crystal; symmetry; system; functional; remark; result
the gas-phase reaction Ru(EtCp)Me(CO)2 → Ru(EtCp)(CO)2 + Me; -; -; CCSD(T)//PBE0-D3(BJ); not checked against measurements; bond dissociation energy at 298 K (as an enthalpy) 240.5 kJ mol⁻¹
oxygen vacancy near the a-SiO2/a-InGaZnO4 interface (model 2); -; 1.2 Å from interface 1 in a-InGaZnO4, coordinated by 1 In and 2 Zn, EF at the a-InGaZnO4 VBM, chemical potential referenced to O2 molecules; HISS; "one site in one model; not checked against measurements"; "formation energy (q = +1) 1.40 eV; formation energy (q = 0) 4.06 eV"
HCO adsorbed on Hf/N-terminated HfN(100); -; -; optB88-vdW//rev-vdW-DF2; "the same calculation in rev-vdW-DF2 missed its lab check; the program warned about an electronic state"; formation energy (gas-phase references: CH4, H2O, H2) 0.68 eV
InAs; -; zirconium-for-indium substitution (ZrIn); DD-RSH-CAM + a hydrogenic model with r2SCAN's band mass; "spin-orbit coupling matters here, and is left out; less sure for a partly filled d or f shell; this method missed its lab check"; "trap level Et − Ev (+/0) 0.53 eV; trap depth Ec − Et (+/0) 0.00 eV"
amorphous oxide of Ga and Zn in the atomic ratio 1:5; -; Zn atom (bonded to 4 O at 1.95 to 2.06 Å), defect-free, melt-quenched sample 1; r2SCAN meta-GGA; "such values missed their lab check; a learned potential made the glass"; "QCC C_Q for Zn-67 15.6 MHz; EFG tensor asymmetry 0.75"
clean ruthenium (0001) surface; -; "reaction HfCp(NMe2)3 → C11H22HfN3* + H* (by C-H scission; HfCp(NMe2)3 = (cyclopentadienyl)tris(dimethylamido)hafnium) at a full inhibitor layer of hexanethiol (bound by HexSH → C6H13S* + ½ H2; 5.7 per nm²), cell footprint 1.57 nm², gas pressure set to 10 Pa"; transition-state theory on r2SCAN+rVV10; "not checked against measurements; from a constrained structure, not a true saddle; the final products' energy is unknown; the inhibitors move aside, over an unknown barrier; with estimated vibrations"; "log10 of the site-normalized net reaction rate in s⁻¹ at 150 °C, with competing channels neglected -86.8; log10 of the site-normalized net reaction rate in s⁻¹ at 250 °C, with competing channels neglected -71.6; log10 of the site-normalized net reaction rate in s⁻¹ at 350 °C, with competing channels neglected -61.2"
amorphous phase of In-Ga-Zn-O with 1:2:1 cation stoichiometry; -; "Zn atom (bonded to 4 O; 3.49 Å from the defect) at an O vacancy holding two H (charge 0; as two H on metals; the missing O was bonded to 1 In, 2 Ga and 1 Zn; nearest metals Ga at 1.8 Å, Ga at 2.1 Å, In at 2.1 Å, Zn at 2.6 Å and Zn at 3.6 Å)"; HSE06 on r2SCAN geometries; "such values missed their lab check; a learned potential made the glass"; QCC C_Q for Zn-67 -22.7 MHz
the reaction CH3NH2* → CH3NH* + H* on Si-terminated tetragonal MoSi2(112); -; -; r2SCAN+rVV10//rev-vdW-DF2; not checked against measurements; energy of reaction with all species adsorbed separately -0.49 eV
gaseous MoCl(OMe); -; name: chloro(methoxo)molybdenum; binary-encounter-Bethe (BEB) theory on Hartree-Fock orbitals with an ωB97M-V threshold; "not checked against measurements; Hartree-Fock's electronic state may differ from DFT's"; "total cross section for ionization by electron impact at 50 eV 11.5 Å²; total cross section for ionization by electron impact at 70 eV 12.3 Å²; total cross section for ionization by electron impact at 100 eV 12.0 Å²; total cross section for ionization by electron impact at 200 eV 9.69 Å²; total cross section for ionization by electron impact at 500 eV 5.76 Å²; total cross section for ionization by electron impact at 1000 eV 3.51 Å²"
gas-phase reaction Rh(thd)(CO)2 + H2 → RhH(CO)2 + Hthd; -; thd: 2,2,6,6-tetramethyl-3,5-heptanedionato; PBE0-D3(BJ)//ωB97M-V; "not checked against measurements; the saddle lies below the separated products; oxidative addition wasn't searched"; HTS − ΣH(separated reactants) at 298 K, one step 110.3 kJ mol⁻¹
Σ3 (110)/(114)[1-10] ATGB in CsCl-type RhAl; -; -; r2SCAN meta-GGA; not checked against measurements; W_sep (work of separation) 3.05 J/m²
am-InGaZnO4; -; O atom (bonded to 2 In, 1 Ga and 1 Zn at 1.84 to 2.31 Å), defect-free, melt-quenched sample 1; r2SCAN meta-GGA; "such values missed their lab check; a learned potential made the glass"; "¹⁷O quadrupole coupling C_Q (eQV_zz/h) 4.51 MHz; EFG tensor asymmetry 0.26"
amorphous In-Ga-Zn oxide (In:Ga:Zn = 1:3:6); -; O atom (neighbours Zn at 1.83 Å (which has 3 O), Zn at 1.90 Å (4 O), Zn at 1.96 Å (4 O)), defect-free, quenched sample 1, 1 eV broadening, energy scale calibrated to ZnO's measured peak; r2SCAN with a full core hole; "such values missed their lab check; a learned potential made the glass"; "photon energy at which the O K-edge absorption cross section first reaches 0.25 Mb 531.64 eV; centroid energy of the O K-edge absorption spectrum between 528 and 548 eV 538.52 eV; X-ray absorption peak energy Ep (O K edge, 1st of 3 peaks) 533.4 eV; O K-edge absorption peak energy (2nd of 3 peaks) 537.3 eV; E_peak (O K-edge absorption, peak 3 of 3) 543.9 eV"
a free-standing (110) film of 4 cation layers cut from polar orthorhombic (Pmn21) HfO2; -; indexed on a 3.4 × 5.1 × 3.8 Å cell, bare; HSE06 on r2SCAN+rVV10 geometries; not checked against measurements; "E_surf (mean of both faces) 1.29 J/m²; energy above the bulk monoclinic (P21/c) polymorph 605.1 meV per cation; parent bulk phase energy with the monoclinic (P21/c) bulk set to zero 135.6 meV per cation; absolute difference in E_vac between the top and bottom surfaces 0.00 eV"
amorphous In-Ga-Zn oxide (In:Ga:Zn = 1:3:2); -; "Zn atom (neighbours O at 2.00, 2.00, 2.04, 2.13 and 2.31 Å; nearest metal Ga at 2.92 Å), defect-free, quenched sample 1"; HSE06 ΔSCF on r2SCAN geometries; "not checked against measurements; a learned potential made the glass"; zinc 2p core-level binding energy minus its mean value in the film without defects 0.01 eV
gas-phase reaction Hf(MeCp)2Me(OMe) → Hf(MeCp)Me(OMe) + MeCp; -; -; ωB97M-V//PBE0-D3(BJ); not checked against measurements; "bond dissociation energy at 298 K (as an enthalpy) 397.7 kJ mol⁻¹; reaction Gibbs energy, ΔrG, at T = 298 K and p = 1 bar 326 kJ mol⁻¹; reaction Gibbs energy, ΔrG, at T = 500 K and p = 1 bar 279 kJ mol⁻¹; reaction Gibbs energy, ΔrG, at T = 700 K and p = 1 bar 232 kJ mol⁻¹"
single boron solute atom on a substitutional site 5.2 Å below the (111) surface of molybdenum; -; -; RPBE on rescaled rev-vdW-DF2 geometries; the same calculation in rev-vdW-DF2 missed its lab check on pure metals; B-on-Mo defect formation energy E_f (chemical potentials: gas-phase BH3 − 3/2 H2 for B, elemental solid for Mo) 1.35 eV
OsAl; Pm-3m; B trapped at a vacancy of Os, B next to 7 Os and 1 Al, one Al atom moved from its own site to a site of Os, including the vacancy's formation, B taken from α-rhombohedral B, removed Os referred to the pure element; RPBE on rescaled r2SCAN geometries; not checked against measurements; heat of solution without zero-point correction 1.76 eV
C in place of one Si atom 0.5 Å below the Si-terminated tetragonal WSi2(112) surface; -; C relaxes off the site; rev-vdW-DF2; this method missed its lab check on pure metals; "substitution energy E_subst with CH4 gas minus 2 H2 as the C source and solid Si as the Si sink 3.10 eV; energy of segregation from the corresponding site 4.4 Å deep to this site (negative if favorable) -1.32 eV"
adsorbed HF + adsorbed O → adsorbed OH + adsorbed F over Ir(111); -; -; harmonic transition-state theory on r2SCAN+rVV10//rev-vdW-DF2; the same calculation in rev-vdW-DF2 missed its lab check on barriers; "base-10 logarithm of the per-site forward rate constant in s⁻¹ at 200 °C and unit coverages 10.3; base-10 logarithm of the per-site forward rate constant in s⁻¹ at 300 °C and unit coverages 10.6; base-10 logarithm of the per-site forward rate constant in s⁻¹ at 400 °C and unit coverages 10.6"
solid Hf(C14H24N)(C7H7) (C14H24N has SMILES Cc1c(C(C)(C)C)[n-]c(C(C)(C)C)c1C, C7H7 has SMILES C1=CC=C[CH-]C=C1); -; molecular crystal, space group P212121, 4 formula units per primitive cell, hypothetical packing copied from the Zr analogue; PBE0-D4//rev-vdW-DF2; the same calculation in rev-vdW-DF2 missed its lab check on differences between like compounds; "energy of sublimation in the static-lattice approximation 103.4 kJ mol⁻¹; Δ_subH at 298 K (approximated by static Δ_subE − 2RT) 98.4 kJ mol⁻¹; DFT-D4 dispersion term in the electronic sublimation energy 119.2 kJ mol⁻¹"
4.5×10²⁰ cm⁻³ Al-doped SiC (polytype 3C, F-43m, C-site dopant fraction 0.926%); -; non-SOC calculation, ordered array of neutral impurities, host at its undoped r2SCAN lattice constants; r2SCAN meta-GGA; not checked against measurements; "band velocity relative to the undoped band's (corrected for the array's band folding, valence band, at the level that one hole per dopant would reach) 0.96; retained unfolding weight (valence band, at the level for 1 hole per dopant) 82 %; share of the band on Al (valence band, at the level that one hole per dopant would reach) 0.2 %; share of the band on the replaced atom before doping (valence band, at the level that one hole per dopant would reach) 0.7 %"
NiSi; #62; niobium-for-silicon substitution (NbSi); r2SCAN meta-GGA; not checked against measurements; "relative formation energy of Nb (most stable site = 0) under extreme Ni-rich conditions, at which a native defect forms at no energy cost 0.00 eV; relative formation energy of Nb (most stable site = 0) under extreme Si-rich conditions, at which a native defect forms at no energy cost 2.86 eV; defect formation energy relative to the lowest-energy Nb site, with chemical potentials halfway between their extremes 0.76 eV"
substitutional F on the O site in amorphous In-Zn-O (In:Zn = 1:5); -; averaged over sites; HISS; "a learned potential made the glass; not checked against measurements; some of its traps are shallow in r2SCAN, and may ionise in a larger cell"; trap depth Ec − Et (+/-) -0.68 eV
TaAs; #109; suspended 0.44 nm diameter [100]-oriented nanowire, 3 atoms/cell, cell formula TaAs2; r2SCAN meta-GGA; "not checked against measurements; the relaxation wasn't fully converged; magnetic here, unlike the bulk, perhaps spuriously"; "formation energy per atom relative to the bulk compound at 0 K (chemical potential of excess atoms taken from gray As) 1.480 eV per atom; surface energy per nominal area at 0 K (excess atoms referenced to gray arsenic) 1.50 J/m²"
electron-induced loss of a singly charged chlorine cation from gas-phase CH2Cl2 leaving neutral CH2Cl and 2 free electrons; -; -; r2SCAN-D4//ωB97X-D3(BJ); -; thermochemical reaction threshold ΔE(0 K) 16.21 eV
conversion of Al(CH3CH(CH2)CH3)Cl(ad) to AlCl(ad) + CH3CH(CH2)CH3(ad) on the mixed Al/Ir termination of IrAl(110); -; -; harmonic transition-state theory on optB88-vdW//rev-vdW-DF2; the same calculation in rev-vdW-DF2 missed its lab check on barriers; "log10 k_fwd (s⁻¹) at 200 °C 6.0; log10 k_fwd (s⁻¹) at 300 °C 7.0; log10 k_fwd (s⁻¹) at 400 °C 7.8; lg(k_rev/s⁻¹) at 300 °C, site-normalised, unit coverages 6.2"
the reaction CH3NC* + O* → CH2NC* + OH* on Ni(111); -; -; harmonic transition-state theory on r2SCAN+rVV10//rev-vdW-DF2; the same calculation in rev-vdW-DF2 missed its lab check on barriers; "base-10 logarithm of the per-site forward rate constant in s⁻¹ at 200 °C and unit coverages 1.9; base-10 logarithm of the per-site forward rate constant in s⁻¹ at 300 °C and unit coverages 3.6; base-10 logarithm of the per-site forward rate constant in s⁻¹ at 400 °C and unit coverages 4.8; lg(k_rev/s⁻¹) at 300 °C, site-normalised, unit coverages 8.0"
gas-phase reaction Mg(NiPr2)2 → MgH(NiPr2) + iPrN=CMe2; -; -; r2SCAN-D4//PBE0-D3(BJ); not checked against measurements; 298 K reaction enthalpy 131.6 kJ mol⁻¹
Ge; -; substitutional gallium atom (GaGe), at the measured lattice, charge -1, atom: Ge with 1 Ga at 2.42 Å and 3 Ge at 2.44 to 2.45 Å, 2.4 Å from the defect; r2SCAN ΔSCF; "such values missed their lab check; one k-point can split like atoms by about 0.3 eV"; "binding-energy shift of the Ge 2p photoemission peak from its position in the defect-free material -0.52 eV; Ge 2p initial-state CLS vs. defect-free bulk -0.51 eV; final-state contribution to the Ge 2p core-level shift relative to the perfect crystal -0.01 eV"
S_Mo substitutional defect at the coincidence-site interface of tetragonal-phase MoSi2(110) and Ti-terminated TiN(111); -; 1 solute per 0.71 nm², 4:9 surface unit cell match, twist angle 0.1°, TiN strain 0.9% and 0.6%; r2SCAN meta-GGA; "not checked against measurements; an idealized interface, with no sites tried inside the TiN; the conductor would break within itself first"; E_seg,FS (substitutional site in bulk MoSi2, solute on the MoSi2 fracture surface, negative if favourable) -5.87 eV
gas-phase reaction PCl2(NCO)⁻ → PCl(NCO) + Cl⁻; -; -; ωB97M-V//ωB97X-D3(BJ); not checked against measurements; fragmentation energy at 0 K 1.12 eV